Relaxed structures from a DFT study of P on Ga's site in Ga3AlAs4 (P-43m)

They can include metastable forms and reference structures, such as a clean host or a free molecule. Learned potentials proposed many of the starting structures, and made any amorphous part.

A periodic cell (Al6As24Ga17P, charge +2), relaxed in r2SCAN:
48
Lattice="-5.6712 -5.6712 5.6712 -5.6712 5.6712 5.6712 -5.6712 0 -11.3425" pbc="T T T"
As -7.058 1.479 -7.136
As -9.954 4.286 -7.05
Ga -8.501 -2.762 -5.688
Al -11.294 -0.004 -5.671
Al -5.603 0.028 -5.687
Ga -8.511 2.913 -5.654
As -7.055 -1.386 -4.294
As -9.909 1.429 -4.269
As -9.953 -4.193 -4.206
As -12.727 -1.462 -4.206
Ga -8.49 0.001 -2.895
P -11.343 -2.83 -2.832
Ga -14.188 0.003 -2.777
Ga -2.832 -0.012 -2.836
Ga -11.34 2.847 -2.837
Ga -5.682 2.829 -2.801
As -9.953 -1.46 -1.463
As -4.248 -1.427 -1.428
As -12.77 1.43 -1.401
As -7.111 1.387 -1.411
As -9.919 4.235 -1.408
Ga -8.49 -2.898 0.003
Al -11.388 -0.004 0.002
Al -5.671 -0.016 -0.015
Al -0.063 0.027 0.018
Ga -8.494 2.821 0.011
As -9.927 -4.24 1.443
As -7.096 -1.421 1.388
As -9.906 1.374 1.389
As -4.292 1.427 1.424
As -7.089 4.242 1.429
As -12.77 -1.389 1.453
Ga -5.657 -2.84 2.798
Ga -8.505 -0.032 2.834
Ga -2.836 0.012 2.76
Ga -11.31 2.83 2.795
Ga -14.175 0.011 2.912
Ga -5.698 2.829 2.876
As -7.079 -4.24 4.23
As -4.24 -1.39 4.22
As -12.716 1.426 4.247
As -9.914 -1.42 4.281
As -7.104 1.372 4.284
Ga -8.52 -2.898 5.664
Al -11.337 -0.017 5.688
Ga -8.516 2.822 5.659
As -9.898 1.388 7.083
As -7.092 4.235 7.08

A periodic cell (Al6As24Ga17P), relaxed in r2SCAN:
48
Lattice="-5.6712 -5.6712 5.6712 -5.6712 5.6712 5.6712 -5.6712 0 -11.3425" pbc="T T T"
As -9.923 -1.429 -7.088
As -7.098 1.366 -7.083
Ga -8.489 -2.833 -5.679
Al -5.641 -0.01 -5.673
Ga -8.502 2.84 -5.683
As -9.881 -4.328 -4.294
As -7.068 -1.42 -4.261
As -9.917 1.406 -4.264
P -11.329 -2.855 -2.844
Ga -8.483 -0.001 -2.849
Ga -2.819 -0.018 -2.843
Ga -11.329 2.831 -2.844
As -9.866 -1.378 -1.362
As -4.238 -1.422 -1.413
As -12.747 1.407 -1.426
As -7.065 1.411 -1.429
As -9.91 4.241 -1.423
Ga -8.479 -2.844 0.01
Al -11.335 0.001 0.005
Al -5.663 -0.01 -0.007
Ga -8.493 2.817 -0.015
As -9.904 -4.265 1.413
As -12.739 -1.436 1.405
As -7.072 -1.411 1.424
As -9.917 1.419 1.409
As -4.243 1.406 1.399
As -7.08 4.239 1.401
Ga -11.322 -2.846 2.821
Ga -5.666 -2.835 2.831
Ga -14.147 -0.028 2.841
Ga -8.501 0.003 2.827
Ga -2.84 -0.029 2.806
Ga -11.323 2.833 2.838
Ga -5.662 2.82 2.815
As -7.08 -4.257 4.243
As -9.928 -1.412 4.233
As -7.077 1.412 4.248
As -4.256 4.245 4.242
As -12.748 1.413 4.251
Ga -8.515 -2.843 5.643
Al -11.337 -0.008 5.665
Al -5.668 -0.007 5.663
Ga -8.497 2.818 5.664
Al -5.678 5.655 5.653
As -7.141 -1.385 7.043
As -9.931 1.421 7.079
As -7.08 4.237 7.076
Ga -8.524 0.009 8.506

A periodic cell (Al6As24Ga17P, charge +1, atomic moments summing to 0.5 μB), relaxed in r2SCAN with forces of up to 0.12 eV/Å left:
48
Lattice="-5.6712 -5.6712 5.6712 -5.6712 5.6712 5.6712 -5.6712 0 -11.3425" pbc="T T T"
As -7.065 1.42 -7.114
As -9.938 4.266 -7.073
Ga -8.494 -2.798 -5.682
Al -11.311 -0.007 -5.673
Al -5.613 0.012 -5.679
Ga -8.495 2.875 -5.677
As -7.058 -1.398 -4.282
As -9.908 1.42 -4.27
As -9.92 -4.258 -4.245
Ga -8.49 -0.002 -2.872
P -11.334 -2.84 -2.838
Ga -14.188 0.002 -2.808
Ga -2.822 -0.016 -2.837
Ga -11.332 2.84 -2.841
Ga -5.667 2.824 -2.819
As -9.911 -1.424 -1.415
As -4.243 -1.424 -1.418
As -12.758 1.418 -1.414
As -7.092 1.396 -1.418
As -9.911 4.239 -1.417
Ga -8.486 -2.87 0.006
Al -11.362 -0.004 0
Al -5.668 -0.011 -0.01
Al -0.032 0.009 -0.001
Ga -8.493 2.821 0.001
As -9.912 -4.25 1.432
As -12.751 -1.416 1.429
As -7.085 -1.414 1.406
As -9.914 1.395 1.396
As -4.265 1.418 1.412
As -7.081 4.241 1.416
Ga -5.659 -2.836 2.813
Ga -8.505 -0.014 2.832
Ga -2.834 -0.006 2.782
Ga -11.317 2.834 2.814
Ga -5.679 2.821 2.85
Ga -14.158 -0.007 2.873
As -7.078 -4.246 4.236
As -4.241 -1.408 4.237
As -9.919 -1.417 4.259
As -12.731 1.42 4.25
As -7.089 1.387 4.269
Ga -8.513 -2.868 5.658
Al -11.335 -0.012 5.677
Ga -8.504 2.819 5.662
As -7.09 -1.428 7.09
As -9.91 1.402 7.082
As -7.083 4.237 7.077

A periodic cell (Al6As24Ga17P, charge -2), relaxed in r2SCAN with forces of up to 0.12 eV/Å left:
48
Lattice="-5.6712 -5.6712 5.6712 -5.6712 5.6712 5.6712 -5.6712 0 -11.3425" pbc="T T T"
Al -5.838 0.154 -11.078
As -7.038 1.304 -7.211
As -10.032 -1.445 -6.979
Ga -8.469 2.916 -5.819
Al -5.583 0.018 -5.707
Ga -8.444 -2.773 -5.624
As -9.591 -4.493 -4.31
As -7.036 -1.317 -4.255
As -9.875 1.443 -4.332
As -12.867 -1.313 -4.095
P -11.675 -3.729 -3.585
Ga -5.667 -2.809 -2.862
Ga -11.328 2.81 -2.873
Ga -5.616 2.786 -2.855
Ga -8.554 0.003 -2.8
Ga -2.809 0.012 -2.818
As -10.034 -1.504 -1.593
As -7.063 -4.21 -1.395
As -4.255 -1.406 -1.414
As -12.759 1.44 -1.403
As -7.064 1.417 -1.421
As -9.878 4.226 -1.444
Ga -8.555 -2.706 -0.084
Al -11.26 -0.033 -0.092
Al -5.661 0.024 0.024
Ga -8.477 2.828 0.004
As -9.843 -4.244 1.381
As -12.644 -1.486 1.36
As -7.125 -1.363 1.416
As -9.934 1.434 1.393
As -7.078 4.251 1.428
As -4.245 1.423 1.451
Ga -8.543 0.032 2.839
Ga -5.763 -2.794 2.865
Ga -13.97 -0.135 2.892
Ga -2.927 -0.114 2.887
Ga -5.648 2.856 2.882
As -7.141 -4.201 4.305
As -9.961 -1.394 4.257
As -7.107 1.415 4.258
Al -11.358 0.027 5.69
Ga -8.552 2.789 5.669
Ga -8.51 -2.718 5.752
Al -5.79 0.001 5.775
As -10.04 1.496 7.112
As -7.177 4.175 7.118
Ga -8.64 0.111 8.532
As -10.056 -1.294 10.002

A periodic cell (Al6As24Ga17P, charge -1, atomic moments summing to 0.5 μB), relaxed in r2SCAN with forces of up to 0.12 eV/Å left:
48
Lattice="-5.6712 -5.6712 5.6712 -5.6712 5.6712 5.6712 -5.6712 0 -11.3425" pbc="T T T"
Al -5.729 0.059 -11.251
As -7.096 1.343 -7.101
Al -5.609 0.006 -5.666
Ga -8.494 2.893 -5.708
Ga -8.48 -2.782 -5.649
Al -11.358 0.017 -5.642
As -9.788 -4.353 -4.254
As -9.88 1.421 -4.274
As -7.07 -1.36 -4.242
P -11.911 -3.594 -3.524
Ga -11.336 2.816 -2.856
Ga -5.664 2.816 -2.858
Ga -5.67 -2.825 -2.847
Ga -14.218 0.047 -2.785
Ga -8.545 -0.02 -2.755
Ga -2.825 0.008 -2.828
As -10.03 -1.499 -1.535
As -7.076 -4.212 -1.382
As -4.25 -1.413 -1.414
As -12.748 1.428 -1.384
As -7.067 1.423 -1.409
As -9.906 4.234 -1.418
Ga -8.554 -2.724 -0.05
Al -11.25 -0.023 -0.046
Al -5.656 0.015 0.014
Ga -8.479 2.835 0.01
As -9.879 -4.234 1.404
As -12.711 -1.41 1.395
As -7.094 -1.388 1.417
As -9.912 1.435 1.417
As -4.235 1.424 1.428
As -7.075 4.266 1.421
Ga -5.717 -2.84 2.832
Ga -8.512 0.015 2.84
Ga -5.657 2.843 2.838
Ga -2.885 -0.065 2.865
Ga -14.081 -0.049 2.904
As -9.96 -1.397 4.233
As -7.112 -4.231 4.27
As -4.318 -1.449 4.29
As -7.083 1.422 4.252
As -4.308 4.297 4.283
Ga -8.525 -2.771 5.673
Al -11.338 0.022 5.678
Ga -8.511 2.817 5.669
As -7.146 -1.343 7.106
As -9.943 1.438 7.105
As -7.117 4.223 7.105

A periodic cell (Al6As24Ga17P, charge -2), relaxed in r2SCAN with forces of up to 0.10 eV/Å left:
48
Lattice="-5.6712 -5.6712 5.6712 -5.6712 5.6712 5.6712 -5.6712 0 -11.3425" pbc="T T T"
Ga -8.467 -0.03 -8.416
As -6.988 1.407 -7.178
As -9.864 -1.496 -7.063
As -9.844 4.203 -7.037
Ga -8.356 -2.941 -5.757
Al -5.747 -0.004 -5.662
Ga -8.377 2.711 -5.681
Al -11.334 5.612 -5.666
As -9.882 -4.246 -4.344
As -7.063 -1.513 -4.252
As -9.909 1.387 -4.296
As -4.296 1.387 -4.209
As -12.733 4.22 -4.216
Ga -9.139 -0.698 -3.258
P -10.835 -2.395 -3.171
Ga -14.082 -0.119 -2.839
Ga -2.873 -0.05 -2.83
Ga -11.267 2.806 -2.834
Ga -5.66 -2.834 -2.73
Ga -5.665 2.841 -2.703
As -12.639 1.303 -1.469
As -7.126 1.354 -1.484
As -9.919 4.241 -1.359
As -4.259 -1.41 -1.32
As -9.24 -0.83 -0.868
Al -5.736 0.048 0.028
Ga -8.437 2.764 0
Ga -8.496 -2.888 0.097
Al -11.272 -0.027 0.082
As -12.739 -1.432 1.445
As -7.073 4.246 1.434
As -6.999 -1.49 1.51
As -4.234 1.374 1.467
As -9.923 1.462 1.519
Ga -8.458 -0.011 2.837
Ga -5.616 2.861 2.841
Ga -5.602 -2.9 2.901
Ga -14.196 -0.02 2.858
As -7.072 -4.337 4.248
As -7.064 1.448 4.226
As -9.843 -1.404 4.302
As -12.763 1.38 4.303
Al -5.632 0.026 5.587
Ga -8.484 -2.939 5.68
Al -11.311 -0.024 5.698
Ga -8.48 2.812 5.703
As -6.986 -1.468 6.971
As -9.857 1.349 7.127

A periodic cell (Al6As24Ga17P, charge -2), relaxed in r2SCAN with forces of up to 0.12 eV/Å left:
48
Lattice="-5.6712 -5.6712 5.6712 -5.6712 5.6712 5.6712 -5.6712 0 -11.3425" pbc="T T T"
Ga -8.454 0.004 -8.432
As -6.953 1.466 -7.221
As -9.877 -1.454 -7.078
Ga -8.404 -2.925 -5.757
Al -5.736 0.026 -5.7
Ga -8.379 2.763 -5.744
Al -11.308 5.632 -5.69
As -9.872 -4.273 -4.357
As -9.921 1.454 -4.352
As -7.05 -1.491 -4.293
As -4.284 1.38 -4.213
As -12.739 4.25 -4.246
Ga -9.006 -0.507 -3.243
P -10.753 -2.272 -3.11
Ga -14.124 -0.064 -2.857
Ga -11.28 2.841 -2.862
Ga -5.661 -2.812 -2.758
Ga -2.852 -0.045 -2.839
Ga -5.687 2.811 -2.736
As -7.172 1.319 -1.526
As -12.668 1.353 -1.489
As -7.105 -4.269 -1.396
As -15.544 -1.452 -1.422
As -9.923 4.254 -1.385
As -4.255 -1.402 -1.348
As -9.607 -1.098 -0.982
Al -5.729 0.057 -0.015
Ga -8.459 2.767 -0.041
Ga -8.478 -2.894 0.117
Al -11.361 0.038 0.114
As -4.23 1.381 1.423
As -7.079 4.236 1.401
As -12.753 -1.437 1.453
As -7.026 -1.441 1.474
As -9.932 1.473 1.486
Ga -14.211 -0.012 2.823
Ga -8.5 -0.006 2.826
Ga -5.622 2.842 2.804
Ga -5.62 -2.856 2.872
As -7.065 -4.302 4.237
As -7.084 1.449 4.206
As -9.883 -1.414 4.286
Al -5.659 0.038 5.591
Ga -8.464 -2.89 5.685
Al -11.33 -0.004 5.677
Ga -8.48 2.828 5.684
As -7.011 -1.398 7.01
As -9.887 1.393 7.097

A periodic cell (Al6As24Ga17P), relaxed in r2SCAN with forces of up to 0.12 eV/Å left:
48
Lattice="-5.6712 -5.6712 5.6712 -5.6712 5.6712 5.6712 -5.6712 0 -11.3425" pbc="T T T"
As -7.098 -1.429 -9.906
As -7.097 1.427 -7.114
Ga -8.465 -2.765 -5.668
Al -5.601 0.032 -5.68
Ga -8.507 2.92 -5.659
Al -11.281 -0.011 -5.643
As -7.068 -1.346 -4.254
As -9.864 1.412 -4.25
As -9.88 -4.251 -4.246
P -12.051 -3.606 -3.604
Ga -11.338 2.817 -2.856
Ga -5.691 2.838 -2.851
Ga -2.848 0.005 -2.839
Ga -14.184 -0.012 -2.745
Ga -8.53 -0.029 -2.734
As -10.022 -1.494 -1.513
As -7.073 -4.197 -1.38
As -4.247 -1.42 -1.413
As -12.738 1.415 -1.378
As -7.07 1.429 -1.401
As -9.917 4.235 -1.416
Ga -8.546 -2.72 -0.037
Al -11.238 -0.018 -0.026
Al -5.658 0.007 0.005
Al -0.049 0.041 0.039
Ga -8.476 2.843 0.015
As -9.895 -4.21 1.41
As -12.747 -1.352 1.421
As -7.071 -1.399 1.422
As -9.893 1.434 1.425
As -4.252 1.42 1.424
As -7.076 4.266 1.435
Ga -5.69 -2.873 2.814
Ga -8.491 0.008 2.842
Ga -11.332 2.848 2.815
Ga -5.678 2.812 2.848
Ga -14.14 0.009 2.928
Ga -2.879 -0.04 2.857
As -7.113 -4.242 4.244
As -9.961 -1.388 4.221
As -4.29 -1.461 4.255
As -7.077 1.389 4.298
As -4.307 4.261 4.281
Ga -8.562 -2.81 5.627
Al -11.337 0.017 5.679
Ga -8.497 2.832 5.677
As -7.098 -1.448 7.098
As -9.885 1.39 7.103

A periodic cell (Al6As24Ga17P, charge -1, atomic moments summing to 0.4 μB), relaxed in r2SCAN with forces of up to 0.15 eV/Å left:
48
Lattice="-5.6712 -5.6712 5.6712 -5.6712 5.6712 5.6712 -5.6712 0 -11.3425" pbc="T T T"
As -7.119 1.265 -7.059
Ga -8.48 2.831 -5.709
Ga -8.522 -2.841 -5.649
Al -5.645 -0.039 -5.637
As -9.883 -4.41 -4.3
As -9.906 1.425 -4.272
As -12.748 -1.36 -4.249
As -7.094 -1.419 -4.226
P -11.305 -3.131 -2.812
Ga -5.671 -2.82 -2.808
Ga -8.492 0.035 -2.813
Ga -2.824 0.003 -2.842
Ga -11.331 2.831 -2.842
As -7.103 -4.243 -1.411
As -4.246 -1.4 -1.405
As -9.907 -1.334 -1.399
As -12.762 1.428 -1.41
As -7.048 1.44 -1.425
As -9.907 4.237 -1.411
Ga -8.527 -2.784 -0.024
Al -11.307 0.035 0.004
Al -5.66 0.014 0.005
Ga -8.489 2.822 0
As -9.905 -4.249 1.402
As -12.711 -1.439 1.384
As -7.09 -1.395 1.414
As -4.226 1.429 1.397
As -9.927 1.45 1.437
As -7.078 4.267 1.398
Ga -11.304 -2.826 2.825
Ga -5.691 -2.821 2.835
Ga -14.126 -0.056 2.841
Ga -2.876 -0.055 2.814
Ga -8.501 0.019 2.831
Ga -5.655 2.845 2.802
As -7.07 1.442 4.227
As -7.092 -4.243 4.257
As -9.91 -1.396 4.252
As -4.289 -1.434 4.278
Al -5.686 5.63 5.624
Ga -8.467 -2.777 5.689
Al -11.34 0.017 5.659
Al -5.7 0.023 5.671
Ga -8.504 2.822 5.656
As -9.946 1.445 7.085
As -7.091 4.236 7.074
Ga -8.505 0.033 8.471
As -9.905 -1.419 9.885

A periodic cell (Al12As48Ga35P, charge +2), relaxed in r2SCAN:
96
Lattice="5.6712 11.3425 5.6712 5.6712 5.6712 -11.3425 -5.6712 11.3425 -5.6712" pbc="T T T"
As 1.381 18.482 -15.558
Ga 2.846 17.008 -14.111
As 1.416 15.576 -12.753
As 4.234 24.09 -12.753
As 4.255 12.748 -12.748
Al -0.006 11.345 -11.335
Ga 2.855 14.179 -11.323
Al 0.061 17.02 -11.338
Ga 2.851 19.797 -11.322
As -1.413 15.622 -9.956
As 4.29 9.897 -9.886
As 1.426 12.751 -9.922
As 4.259 15.612 -9.923
As 1.418 18.438 -9.899
As 4.243 21.278 -9.935
As 7.082 24.098 -9.925
P 5.669 8.509 -8.506
Ga 0.001 14.197 -8.499
Ga 5.672 14.202 -8.504
Ga 2.848 17.016 -8.491
Ga 5.675 19.85 -8.502
Ga 2.833 22.683 -8.5
Ga 5.671 25.504 -8.507
Ga 2.823 11.366 -8.444
As 4.282 7.142 -7.126
As 1.382 9.945 -7.084
As 7.052 9.891 -7.131
As -1.443 12.767 -7.075
As 4.253 12.791 -7.083
As 1.415 15.613 -7.08
As 7.084 15.61 -7.087
As 4.249 18.449 -7.082
As 1.416 21.279 -7.082
As 7.102 21.285 -7.071
As 4.255 24.102 -7.088
Ga 2.84 2.839 -5.679
Ga -2.849 8.513 -5.662
Ga 2.815 8.587 -5.654
Al 5.616 11.356 -5.667
Ga 2.828 14.203 -5.656
Ga 8.482 14.171 -5.686
Ga -2.826 14.255 -5.687
Al 0.014 17.044 -5.67
Al 5.654 17.016 -5.683
Al 11.276 17.017 -5.675
Ga 8.492 19.797 -5.686
Ga 2.83 19.863 -5.663
Al -0.013 11.372 -5.648
As 1.428 7.095 -4.278
As -1.441 9.947 -4.25
As 7.09 12.74 -4.27
As -1.392 15.61 -4.257
As 9.92 15.572 -4.261
As 7.059 18.44 -4.257
As 4.255 9.941 -4.233
As 1.421 12.774 -4.248
As 4.253 15.614 -4.25
As 1.418 18.452 -4.237
As 4.246 21.284 -4.248
Ga 5.673 14.186 -2.851
Ga 8.494 17.008 -2.904
Ga -2.832 5.672 -2.842
Ga 2.856 5.694 -2.848
Ga 0.011 8.522 -2.828
Ga 5.672 8.521 -2.817
Ga 2.833 11.368 -2.82
Ga 0.018 14.192 -2.829
Ga 2.835 17.028 -2.829
Ga -0.015 19.864 -2.824
Ga 5.646 19.86 -2.834
Ga 2.819 22.696 -2.836
As 1.416 4.273 -1.445
As 4.257 7.098 -1.415
As 1.422 9.94 -1.411
As -1.393 12.767 -1.412
As 4.264 12.779 -1.414
As 1.422 15.608 -1.414
As 7.11 15.618 -1.425
As 4.247 18.448 -1.41
As 1.409 21.298 -1.386
Al 0.058 5.692 -0.008
Ga 2.854 8.53 -0.007
Al 0.016 11.348 0.015
Al 5.673 11.354 -0.002
Ga 2.844 14.194 -0.001
Al -0.001 17.011 -0.004
Al 5.671 17.026 -0.017
As 1.419 7.124 1.414
As 4.259 9.942 1.419
As 1.425 12.778 1.416
As 7.088 12.771 1.409
As 4.263 15.614 1.409
Ga 2.848 5.693 2.772
Ga 2.825 11.342 2.825
Ga 5.673 14.189 2.811
As 4.254 12.771 4.23

A periodic cell (Al12As48Ga35P), relaxed in r2SCAN with forces of up to 0.12 eV/Å left:
96
Lattice="5.6712 11.3425 5.6712 5.6712 5.6712 -11.3425 -5.6712 11.3425 -5.6712" pbc="T T T"
Ga 0.003 14.173 -14.173
As 1.412 15.599 -12.756
As 4.245 12.745 -12.747
Ga 2.836 14.174 -11.338
Al -0.01 17.005 -11.332
Al 5.667 17.011 -11.342
Ga 2.835 19.831 -11.337
Al 5.669 22.678 -11.337
As 4.237 9.944 -9.93
As 1.42 12.749 -9.933
As -1.417 15.584 -9.927
As 4.253 15.599 -9.925
As 1.407 18.426 -9.923
As 7.085 18.422 -9.925
As 4.253 21.26 -9.925
As 7.087 24.093 -9.919
P 5.672 8.498 -8.501
Ga 2.83 11.35 -8.484
Ga 0.005 14.166 -8.519
Ga 5.673 14.183 -8.504
Ga 2.834 17.011 -8.505
Ga 5.673 19.839 -8.505
Ga 2.838 22.678 -8.505
Ga 8.503 22.672 -8.501
As 1.409 9.925 -7.08
As 7.109 9.959 -7.065
As -1.399 12.75 -7.099
As 4.256 12.766 -7.082
As 1.412 15.592 -7.094
As 7.089 15.597 -7.081
As 4.254 18.424 -7.088
As 1.414 21.265 -7.089
As 7.09 21.254 -7.081
As 4.257 24.094 -7.086
As 4.179 7.045 -7.024
Al -0.007 11.337 -5.662
Al 5.66 11.349 -5.662
Ga -2.807 14.175 -5.696
Ga 2.828 14.18 -5.67
Ga 8.51 14.175 -5.665
Al 0.002 17.01 -5.679
Al 5.667 17.009 -5.669
Ga 2.834 19.845 -5.674
Ga 8.51 19.823 -5.67
Al 5.674 22.673 -5.672
Ga 2.832 25.51 -5.671
Ga 2.801 8.506 -5.64
As 4.244 9.927 -4.253
As -4.191 12.712 -4.325
As 1.412 12.758 -4.253
As -1.413 15.598 -4.26
As 4.253 15.591 -4.255
As 1.419 18.42 -4.263
As 4.253 21.264 -4.257
As 1.401 7.077 -4.234
As -1.414 9.91 -4.248
As 7.088 12.754 -4.25
As 9.932 15.598 -4.248
As 7.083 18.423 -4.248
Ga 0.005 2.834 -2.835
Ga 2.84 5.664 -2.836
Ga -0.011 8.489 -2.819
Ga 5.664 8.507 -2.836
Ga -2.828 11.329 -2.837
Ga 2.822 11.337 -2.827
Ga 0.001 14.18 -2.834
Ga 5.66 14.165 -2.832
Ga 2.836 17.008 -2.837
Ga 8.488 16.991 -2.829
Ga 0.007 19.836 -2.841
Ga 5.667 19.846 -2.834
Ga 2.837 22.677 -2.832
As 1.421 4.252 -1.412
As 4.252 7.087 -1.416
As 1.406 9.919 -1.411
As -1.417 12.757 -1.42
As 4.243 12.75 -1.412
As 1.415 15.596 -1.413
As 7.073 15.58 -1.411
As -1.412 18.427 -1.412
As 4.253 18.422 -1.416
As 1.419 21.25 -1.422
Al 0.012 5.67 0.005
Ga 2.837 8.51 0.001
Al 5.668 11.337 0
Ga 2.831 14.172 0.005
Al 5.669 17.007 0.003
Ga 2.837 19.839 0.005
Al 0.006 22.667 -0.016
As 1.417 7.092 1.418
As 4.258 9.92 1.418
As 7.086 12.749 1.418
As 4.253 15.592 1.418
Ga 2.844 5.68 2.826
Ga 2.835 11.335 2.834
As 4.261 12.751 4.251

A periodic cell (Al12As48Ga35P, charge +1, atomic moments summing to 0.6 μB), relaxed in r2SCAN:
96
Lattice="5.6712 11.3425 5.6712 5.6712 5.6712 -11.3425 -5.6712 11.3425 -5.6712" pbc="T T T"
Ga 2.85 17 -14.143
As 4.254 12.747 -12.752
As 1.416 15.585 -12.756
As 4.246 24.095 -12.757
Al 0 11.34 -11.34
Ga 2.849 14.176 -11.333
Al 0.027 17.01 -11.338
Ga 2.853 19.818 -11.329
As 4.242 9.931 -9.929
As 1.425 12.752 -9.927
As -1.417 15.603 -9.94
As 4.258 15.606 -9.923
As 1.416 18.431 -9.918
As 4.252 21.274 -9.93
P 5.669 8.518 -8.509
Ga -2.841 11.346 -8.507
Ga 2.826 11.356 -8.467
Ga 0.002 14.182 -8.509
Ga 5.675 14.194 -8.504
Ga 2.842 17.016 -8.498
Ga 5.673 19.848 -8.506
Ga 0.006 19.856 -8.499
Ga 2.834 22.682 -8.504
Ga 5.672 25.51 -8.507
As 4.242 7.09 -7.088
As 1.398 9.929 -7.087
As 7.099 9.927 -7.087
As -1.427 12.765 -7.084
As 4.256 12.778 -7.085
As 1.415 15.602 -7.089
As 7.09 15.606 -7.084
As 4.256 18.437 -7.086
As 1.415 21.276 -7.082
As 7.092 21.272 -7.081
As 4.256 24.098 -7.088
Al -0.001 5.679 -5.678
Ga -2.839 8.509 -5.666
Ga 2.824 8.545 -5.658
Al 5.643 11.349 -5.669
Al -0.007 11.355 -5.662
Ga -2.823 14.216 -5.681
Ga 2.829 14.189 -5.665
Ga 8.497 14.173 -5.677
Al 0.012 17.028 -5.674
Al 5.662 17.012 -5.676
Al 11.315 17.008 -5.679
Ga 8.494 19.813 -5.687
Ga 2.831 19.851 -5.672
As 1.423 7.091 -4.262
As -1.422 9.931 -4.252
As 7.089 12.746 -4.264
As -4.242 12.755 -4.258
As 1.417 12.764 -4.253
As -1.398 15.603 -4.256
As 4.255 15.6 -4.253
As 9.927 15.586 -4.258
As 7.073 18.432 -4.255
As 4.248 21.273 -4.258
As 4.256 9.933 -4.242
As 1.417 18.44 -4.248
Ga 8.493 17 -2.871
Ga 2.849 5.682 -2.841
Ga 0.004 8.508 -2.829
Ga 2.834 11.354 -2.826
Ga 0.017 14.187 -2.83
Ga 5.673 14.176 -2.844
Ga 2.836 17.017 -2.837
Ga -0.004 19.853 -2.831
Ga 5.654 19.852 -2.839
As 1.418 4.26 -1.433
As 4.26 7.095 -1.416
As 1.417 9.931 -1.415
As -1.402 12.762 -1.419
As 4.258 12.768 -1.416
As 1.422 15.607 -1.41
As 7.091 15.604 -1.419
As 4.248 18.435 -1.415
As 1.416 21.277 -1.406
Al 0.033 5.679 -0.005
Ga 2.846 8.52 -0.004
Al 0.009 11.345 0.007
Al 5.671 11.351 0
Ga 2.838 14.182 0.001
Ga 8.508 14.177 -0.008
Al -0.001 17.014 0
As 1.418 7.106 1.414
As 4.261 9.932 1.416
As 1.418 12.765 1.418
As 7.091 12.764 1.414
As 4.257 15.605 1.41
As 1.417 18.428 1.417
Ga 2.847 5.685 2.798
Ga 2.831 11.34 2.827
Ga 5.671 14.182 2.821
Ga 2.837 17.01 2.833
As 4.257 12.759 4.241

A periodic cell (Al12As48Ga35P, charge -2), relaxed in r2SCAN with forces of up to 0.11 eV/Å left:
96
Lattice="5.6712 11.3425 5.6712 5.6712 5.6712 -11.3425 -5.6712 11.3425 -5.6712" pbc="T T T"
Ga 2.813 11.347 -14.16
As 1.434 15.561 -12.779
As 4.279 18.468 -12.703
Ga 2.85 14.156 -11.363
Al 0.046 16.985 -11.354
Ga 2.744 19.963 -11.423
Ga 2.853 8.637 -11.297
Al 5.589 11.353 -11.295
Al 5.651 22.697 -11.346
Al 5.51 5.792 -11.084
As 1.333 12.84 -9.954
As 1.422 18.453 -9.953
As 7.079 12.756 -9.921
As -1.452 15.635 -9.946
As 4.252 15.601 -9.938
As 7.092 18.429 -9.904
As 4.23 21.275 -9.945
As 4.221 10.019 -9.843
P 5.316 7.542 -9.275
Ga 2.787 11.452 -8.598
Ga 0.001 8.506 -8.508
Ga -0.051 14.229 -8.525
Ga 5.657 14.175 -8.507
Ga 2.821 17.024 -8.526
Ga 8.52 17.033 -8.466
Ga 5.649 19.871 -8.52
Ga 2.803 22.69 -8.532
Ga 5.643 25.491 -8.513
Ga 8.41 11.288 -8.428
As 6.92 9.768 -7.27
As 4.322 6.928 -7.223
As 1.428 9.972 -7.142
As -1.424 12.783 -7.091
As 4.236 12.765 -7.087
As 1.396 15.617 -7.092
As 7.076 15.597 -7.082
As 4.247 18.433 -7.095
As 1.397 21.267 -7.092
As 7.032 21.293 -7.083
As 4.206 24.102 -7.084
As 9.9 18.476 -7.04
Ga 2.933 8.53 -5.825
Al 5.724 11.268 -5.784
Al 0.009 11.35 -5.697
Ga 8.464 14.099 -5.694
Ga 2.838 14.192 -5.686
Al 0.001 17.042 -5.664
Al 5.678 17.034 -5.665
Ga 2.837 19.863 -5.669
Al 5.623 22.705 -5.661
Ga -2.783 14.244 -5.63
As 1.495 7.093 -4.344
As -1.357 9.888 -4.28
As 4.267 9.929 -4.307
As -3.931 12.528 -4.313
As 7.019 12.716 -4.285
As 1.414 12.768 -4.268
As 9.834 15.483 -4.252
As 4.242 15.617 -4.257
As 7.103 18.447 -4.26
As 1.416 18.452 -4.253
As -1.397 15.664 -4.216
As 4.227 21.284 -4.223
Ga 0.059 8.473 -2.902
Ga 5.651 8.502 -2.86
Ga 2.826 11.316 -2.869
Ga 5.629 14.144 -2.858
Ga -0.005 2.833 -2.797
Ga 2.807 5.676 -2.828
Ga -0.001 14.183 -2.839
Ga 8.43 16.908 -2.845
Ga 2.831 17.032 -2.829
Ga 0.008 19.863 -2.805
Ga 2.777 22.666 -2.765
Ga -2.664 11.241 -2.739
As -1.386 7.095 -1.462
As 1.391 4.275 -1.369
As 4.239 7.099 -1.416
As 1.414 9.914 -1.432
As 4.223 12.739 -1.424
As 1.416 15.604 -1.41
As 6.997 15.556 -1.403
As -1.436 18.405 -1.449
As 4.231 18.457 -1.402
As 1.284 21.338 -1.331
Ga 2.823 8.512 0.023
Al 0.018 11.348 0.007
Al 5.655 11.343 0.006
Ga 2.833 14.181 0.012
Ga 8.467 14.182 0.008
Al 5.645 17.026 0.011
Ga 2.783 19.9 -0.018
As 4.249 9.934 1.435
As 7.071 12.753 1.439
As 4.249 15.602 1.441
As 1.413 18.431 1.411
